Simulation summary

| Compound | Symmetry | Case | Functional | Remark | Result |
|---|---|---|---|---|---|
| reaction CH2C* → CH2* + C* on Ni/Si-terminated NiSi(010) (axes b < a < c) | - | - | harmonic transition-state theory on r²SCAN+rVV10//rev-vdW-DF2 | the same calculation in rev-vdW-DF2 missed its lab check on barriers | 200 °C forward rate constant, log10(k/s⁻¹) -6.8; 300 °C forward rate constant, log10(k/s⁻¹) -3.3; 400 °C forward rate constant, log10(k/s⁻¹) -0.8; log10(k_rev/s⁻¹) at 300 °C, per site at unit coverages -2.5 |
| O on N's site beside a vacancy of N in free-standing monolayer h-BN | - | - | r²SCAN+rVV10 with spin–orbit coupling | such values missed their lab check | charge-state transition level (+/2+) referenced to the VBM -0.52 eV; defect level ε(+2/+1) with respect to the vacuum level -6.56 eV; charge-state transition level (0/+) referenced to the VBM 0.76 eV; defect level ε(+1/0) with respect to the vacuum level -5.29 eV; charge-state transition level (-/0) referenced to the VBM 3.79 eV; defect level ε(0/-1) with respect to the vacuum level -2.26 eV |
| bare (0001) face of ruthenium | - | reaction RuO4 → RuO3* + O* at a full inhibitor layer of ethanethiol (bound by EtSH → C2H5S* + ½ H2; 6.3 per nm²), less one molecule per cell,, 1.57 nm² supercell | r²SCAN+rVV10 | an unconfirmed saddle; the inhibitors move aside, over an unknown barrier | smaller reactive Ru-O separation at the transition state 1.86 Å; reacting Ru-O distance at the transition state (longer of two) 2.70 Å; r‡(Ru–Ru) of the reacting pair 3.02 Å |
| bare (111) face of copper | - | reaction Hf(OtBu)4 → C16H35HfO4* + H* (by C-H scission; Hf(OtBu)4 = tetrakis(tert-butoxo)hafnium) at a full inhibitor layer of 3-hexyne (bound by hexyne → C6H9* + ½ H2; 2.7 per nm²), surface cell area 1.48 nm², p = 10 Pa | transition-state theory on optB88-vdW//r²SCAN+rVV10 | not checked against measurements; assumes that the H is carried off; the inhibitors move aside, over an unknown barrier; with estimated vibrations | base-10 logarithm of the per-site net rate in s⁻¹ at 150 °C, assuming no competing reactions -18.9; base-10 logarithm of the per-site net rate in s⁻¹ at 250 °C, assuming no competing reactions -16.3; base-10 logarithm of the per-site net rate in s⁻¹ at 350 °C, assuming no competing reactions -14.6 |
| Ir(001)/P4mm-PbTiO3(001)/Ir(001) junction in short circuit | - | 17 cation planes thick, ending in TiO2, fcc Ir strained to fit the film, abrupt single-domain model, planes counted from the interface that the polarization points away from | r²SCAN+rVV10 | not checked against measurements | N(E_F) in cation plane 13 0.38 per eV per cation; N(E_F) in cation plane 14 0.0059 per eV per cation; N(E_F) in cation plane 15 0.60 per eV per cation; N(E_F) in cation plane 16 0.034 per eV per cation; N(E_F) in cation plane 17 0.13 per eV per cation |
| reaction HI* + O* → OH* + I* on Si-terminated hexagonal MoSi2(10-11) | - | - | rev-vdW-DF2 | not checked against measurements; the surface itself rearranges | reaction energy for separately adsorbed reactants and products -1.38 eV |
| a free-standing (100) film of 6 cation layers cut from antipolar orthorhombic (Pbca) HfO2 | - | indexed on a 10.0 × 5.2 × 5.0 Å cell, with 1 × (O added as a peroxide) on each face per 26 Å² cell | r²SCAN+rVV10 | not checked against measurements | in-plane cation–anion polar displacement magnitude δ_∥ at the film center 0.057 Å; magnitude of the cation off-centring relative to the anions, perpendicular to the surface, at the centre of the film 0.000 Å |
| clean (100) facet of MgO | - | etch step Br2(g) → Br (on 1 Mg) + Br (on 1 O) (Br2 breaking its Br-Br bond), 1.41 nm² surface cell | transition-state theory on r²SCAN+rVV10 | not checked against measurements | common logarithm of the rate in s⁻¹ per empty site for crossing the barrier from the gas at 1 Torr and 250 °C 0.2; common logarithm of the rate in s⁻¹ per empty site for crossing the barrier from the gas at 1 Torr and 600 °C 1.2; log10 of the elementary-step rate constant in s⁻¹ from the adsorbed state at T = 25 °C -5.2; log10 of the elementary-step rate constant in s⁻¹ from the adsorbed state at T = 250 °C 2.6; log10 of the elementary-step rate constant in s⁻¹ from the adsorbed state at T = 600 °C 6.7 |
| gaseous NiF3⁺ | - | quintet, cation of: nickel trifluoride | B2GP-PLYP-D3(BJ)//ωB97X-D3(BJ) | the triplet is spin-contaminated, so the true gap may differ much; a ground state's spin is unsure | triplet energy relative to the quintet (without ZPE) -0.13 eV |
| Al adatom on Al/Ti-terminated L10 TiAl(101) | - | bulk-truncated surface | RPBE | the same calculation in r2SCAN missed its lab check on pure metals' adatoms; uses lower magnetic states in which it wasn't relaxed | migration energy barrier in the [010] direction 0.02 eV; Arrhenius activation energy for diffusion (formation + migration) in direction [010], stoichiometric material at 300 °C 1.16 eV; energy barrier to migration at right angles to [010] 0.12 eV; Q_⊥ (E_f + E_m) for diffusion perpendicular to [010], stoichiometric crystal at 300 °C 1.26 eV |
| Si(110), with one H on each top Si atom | - | etch step (*Si)(*SiH)2SiF + HF(g) → (*Si)(*SiH)SiF2 + *SiH2 (HF breaking the Si-Si chain bond), 1.25 nm² cell | rev-vdW-DF2//r²SCAN+rVV10 | not checked against measurements | reactant adsorption energy (negative if bound) -0.28 eV; relative energy of the product (separated reactants = 0) -0.27 eV |
| anatase TiO2 | I41/amd | Al on Ti's site next to a vacancy of O, charge +1, atom: Ti with 5 O at 1.84 to 1.94 Å, 2.1 Å from the defect | r2SCAN | HSE06 may give another structure | ground-state Bader charge of Ti 2.28 e; change in Ti Bader charge relative to the perfect crystal -0.05 e |
| CF3C(O)OC(O)CF2⁺ (rearranged) + F + 2e⁻ channel in the electron ionization of gas-phase (CF3CO)2O | - | parent molecule: trifluoroacetic anhydride | PBE0-D3(BJ)//ωB97X-D3(BJ) | - | thermodynamic threshold (T = 0 K) 12.79 eV |
| alpha-quartz silica | - | Fe in an interstitial position, charge +2, spin 2, about C1 symmetry, nucleus: O with 2 Si at 1.64 to 1.66 Å, 2.46 Å from the atom with the most spin | HSE06 | - | spin-up minus spin-down p occupation in the atom's PAW sphere 0.018 electrons |
| zinc-blende gallium arsenide | - | N in an interstitial position, charge 0, spin 1/2, about C2v symmetry, nucleus: Ga with 4 As at 2.46 to 2.49 Å, 6.28 Å from the atom with the most spin, mean of 2 alike | HSE06 | the isotropic part lacks core polarization | ⁶⁹Ga principal hyperfine coupling constant (smallest in magnitude) 24.6 MHz; gallium-69 hyperfine parameter along the principal axis of second-strongest coupling 24.6 MHz; largest-magnitude principal value of the ⁶⁹Ga hyperfine tensor 31.0 MHz |
| the aqueous equilibrium [GaF(H2O)5]²⁺ + F⁻ ⇌ [GaF2(H2O)4]⁺ + H2O | - | - | r²SCAN-D4/SMD//B3LYP-D4 with no outer waters | the same calculation in ωB97M-V/SMD missed its lab check; the method's mean absolute error on like measurements is 8.8 log units | log₁₀ K_bind (25 °C) 24.0 |
| Mo(110), with half a layer of O in threefold hollows (2×1) | - | O atom (bonded to H and C, and to 2 Mo of the surface) of intact adsorbed hexafluoroacetylacetone (enol), coverage 0.89 per nm² | r²SCAN on r²SCAN+rVV10 geometries | at best metastable, as a reacted form is lower | Bader charge on O in the ground state -1.24 e; Bader charge of O with the core hole (hole charge included) -0.81 e; gain in QTAIM electron population of the adsorbate due to the core hole (exaggerates the charge transfer) 0.52 |
| aqueous-phase conversion of [CoF2(H2O)4]⁺ to [CoF2(OH)(H2O)3] with release of H⁺ | - | - | r²SCAN-D4/SMD//B3LYP-D4 with no outer waters and a literature proton hydration energy | the same calculation in ωB97M-V/SMD missed its lab check; the method's mean absolute error on like measurements is 4.0 log units; a closed shell was kept, though an open one is lower | acid dissociation exponent at 25 °C 2.2 |
| Ti(N(CH3)2)2(NH2) adsorbed on N/Ti-terminated TiN(100) | - | - | rev-vdW-DF2 | - | nearest surface N distance from adsorbate Ti 1.93 Å; shortest titanium-titanium bond from adsorbate to surface 2.77 Å; nearest surface Ti distance from adsorbate N 2.23 Å; largest Ti-N bond length inside the adsorbate 2.07 Å; intra-adsorbate C–N bond length 1.46 Å |
| the aqueous cleavage of the Zr-O bond of Zr(OH)3-OSi(OH)3 (a cluster model of a silicate of Zr) by acid hydrolysis with H3O⁺ | - | 3 further explicit waters, etchant at 1 mol/L, hydrolysis | PBE0-D3(BJ)/SMD//B3LYP-D4 | this method missed its lab check; includes the metal's uptake of water; the metal may hold too few waters; forms with a further bridge, which can be much lower, were left out | free energy of the pre-reaction complex with respect to the isolated reactants at 25 °C -45.7 kJ/mol; free energy change from the separate reactants to the Zr-O bond-breaking transition state at 25 °C 7.9 kJ/mol; Gibbs energy ΔG of the post-reactive complex relative to the reactants at infinite separation (25 °C) -22.0 kJ/mol |
| adsorbed MoOCl4 on the distorted bare c-TaN(100) surface | - | adsorbed without dissociation, 0.65/nm² | r²SCAN+rVV10 | this method missed its lab check; partly dissociated, with a bond stretched by over 18%; the thin slab distorts; the surface is metastable, as it has a lower form; at best metastable, as a reacted form is lower in r2SCAN+rVV10 | energy of adsorption, negative when adsorption is favorable -7.55 eV |
| Ag(111) (clean surface) | - | ordered monolayer of the carboxylic acid C5H10O2 (R-COOH → RCOO* + ½ H2, R = butyl), surface density 4.63 molecules per nm², 1 in each cell | rev-vdW-DF2 | not checked against measurements | per-molecule reaction energy ΔE_r (from the uncoated surface and gaseous reactant, ΔE_r < 0 favorable) -0.47 eV; reaction energy per unit area relative to the uncoated surface and gas-phase molecules (negative = favorable) -2.2 eV/nm²; work function of the bare surface 4.77 eV |
| gas-phase reaction Si(SiH3)Cl3 → Si(SiH3)Cl2 + Cl | - | - | PBE0-D3(BJ) | - | Si-Cl bond length to the leaving ligand in the reactant 2.044 Å; total bond order to the leaving ligand (Wiberg-Mayer analysis) 0.89; relaxed stretching force constant of the bond being broken 279 N/m; Q_Bader(L), L = leaving ligand, reactant geometry -0.75 e; electronic dissociation energy with fragments kept at their geometries in the reactant 445 kJ/mol |
| In-Ga-Zn oxide (amorphous, 4:2:3 metal atomic ratio) | - | O atom (bonded to 2 In and 1 Zn; 2.94 Å from the defect) at interstitial H (charge -1; as a hydroxyl; nearest metals In at 2.4 Å, In at 2.5 Å, Ga at 2.9 Å, Ga at 2.9 Å and In at 3.1 Å) | LAK on r²SCAN geometries | such values missed their lab check; a learned potential made the glass; it may ionize in a larger cell; metals trap two of the electrons, and in HSE06 such forms are almost never as stable as charge +1; includes a lasting rearrangement of the glass | ¹⁷O quadrupole coupling constant (C_Q) 4.69 MHz |